Calculated properties

formula & space group & case & method & remark & E$_{vac}$ − E$_{VBM}$ [eV] & experiment \\
\hline
KF & Fm-3m & (001) surface, 16.0 Å film & WC & - & 6.04 & KF (Fm-3m): ionisation energy 10.44 eV (photoelectric threshold) \\
(11$\bar{2}$0)-oriented AlN surface & - & 6.3 Å thick & DFT-PBEsol & - & 5.90 & AlN (P63mc): ionisation energy 9.5 eV (air-exposed epitaxial film, unchanged after sputter and anneal, synchrotron ARUPS) \\
MgScAlO4 & R3m & (11-20) surface, 4.9 Å film & DFT-PBE & - & 5.43 & - \\
(001)-oriented HfO$_{4}$Sn surface & P2$_{1}$/c & 8.0 Å thick & DFT (LDA) & - & 6.87 & - \\
Sn2GeSeTe2 & P3m1 & (11-20) surface, 6.4 Å film & SCAN & - & 4.64 & - \\
moganite (O$_{2}$Si) & - & (001)-oriented surface, 13.7 Å thick & DFT (LDA) & - & 7.36 & O2Si (amorphous): ionisation energy 9.4 eV \\
PtSSe & - & isolated sheet & HSE06@PBE & doubtful & 6.09 & - \\
vacancy-ordered double perovskite Rb2SnBr6 & Fm-3m & (111) surface, 19.1 Å film & DFT-PBE & - & 6.38 & - \\
zinc-blende GaP & F-43m & (110) surface, 11.5 Å film & DFT-PBEsol & - & 5.31 & ionisation energy 5.98 eV (single crystal, (110) face, 1x1 surface) \\
zircon (O$_{4}$SiZr) & - & (110)-oriented surface, 9.3 Å thick & HSE06@PBE & - & 9.08 & - \\
(100)-oriented Ag$_{2}$S surface & Cmcm & 4.7 Å thick & DFT-PBEsol & - & 5.59 & - \\
(010)-oriented Al$_{4}$As$_{3}$Sb surface & Cm & 4.1 Å thick & HSE06@PBE & - & 5.88 & - \\
(11$\bar{2}$0)-oriented Al$_{2}$AsGa$_{2}$Sb$_{3}$ surface & R3m & 4.3 Å thick & DFT-PBE & - & 5.08 & - \\
Mg2PBr & R3m & (11-20) surface, 12.7 Å film & SCAN & - & 5.31 & - \\
(001)-oriented F$_{2}$Sn surface & P4$_{1}$2$_{1}$2 & 19.3 Å thick & RPBE & - & 5.84 & - \\
2H-Te$_{2}$W & - & isolated sheet, number of layers: 2 & optB86b-vdW & - & 4.82 & - \\
(110)-oriented anatase-type O$_{2}$Zr surface & I4$_{1}$/amd & 7.1 Å thick & DFT-PBE & - & 5.96 & - \\
Cl$_{3}$Y & C2/m & isolated sheet, 1-layer-thick film & rSCAN & - & 8.80 & - \\
SiSe2 & I-42d & (110) surface, 12.1 Å film & PBE+D3 & - & 6.02 & - \\
F$_{4}$GaRb & - & slab model of the (100) surface, ~7 Å thick, indexed on the ordered crystal's axes, outermost F replaced by H & DFT (LDA) & - & 7.43 & - \\
bridgmanite (MgO$_{3}$Si) & - & (001)-oriented surface, 7.1 Å thick & DFT-PBEsol & - & 6.68 & - \\
BiSbTe$_{3}$ & - & isolated sheet & LAK & - & 5.08 & - \\
(11$\bar{2}$0)-oriented InN surface & - & 9.0 Å thick & PBE+D3 & - & 5.37 & - \\
(11$\bar{2}$0)-oriented MgSe$_{2}$Zn surface & P3m1 & 6.1 Å thick & PBE+D4 & - & 6.00 & - \\
Bi2Te2Se & - & sheet & DFT-PBE & - & 5.46 & - \\
(110)-oriented Ba$_{2}$CaMoO$_{6}$ surface & Fm$\bar{3}$m & 5.9 Å thick & DFT-PBEsol & - & 4.78 & - \\
Mg3P2 & Pn-3m & (111) surface, 10.4 Å film & revPBE+D3 & - & 3.83 & - \\
(11$\bar{2}$0)-oriented BrKO$_{3}$ surface & R3m & 9.1 Å thick & SCAN & - & 6.89 & - \\
CdCl$_{2}$ & R$\bar{3}$m & isolated sheet, number of layers: 3 & r2SCAN+D3(BJ) & - & 8.36 & - \\
SnSi & Pmma & (100) surface, 10.5 Å film, hydrogen-capped & PBE+D3(BJ) & - & 4.52 & - \\
(010)-oriented AlAs$_{2}$K$_{2}$Na surface & Ibam & 7.6 Å thick & DFT-r2SCAN & - & 2.01 & - \\
(11$\bar{2}$0)-oriented As1 Br2 Pb2 Rb1 surface & P$\bar{6}$m2, #187 & thickness t = 4.3 Å & HSEsol & - & 4.78 & - \\